Simulation summary

According to r2SCAN, Ca8Pt (Fm-3m) has a formation energy from the elements of -0.28 eV per atom.

At the PBEsol level, In2Se (C2/m) shows a formation energy from the elements of -0.28 eV per atom.

At the PBEsol level, orthorhombic LiMnPO (Pmma, no. 51) shows a formation energy from the elements of -1.17 eV per atom.

At the TPSS level, TiMo5Ge2 (P-4m2) (remark: doubtful: it includes the strain energy of another functional's geometry) shows a formation energy from the elements of -0.32 eV per atom.

At the rSCAN level, monoclinic Ca3MgC6 (Pm, no. 6) (remark: doubtful: it includes the strain energy of another functional's geometry) shows a formation energy from the elements of -0.21 eV per atom.

At the PBEsol level, orthorhombic Cr3Ru (Cmcm, no. 63) (remark: doubtful) shows a formation energy from the elements of 0.11 eV per atom.

According to r2SCAN, orthorhombic MoNbS4 (Pmmn, no. 59) (remark: doubtful: it includes the strain energy of another functional's geometry) has a formation energy from the elements of -1.10 eV per atom.

At the PBEsol level, cubic TaRuCoGa (P-43m, no. 215) shows a formation energy from the elements of -0.43 eV per atom.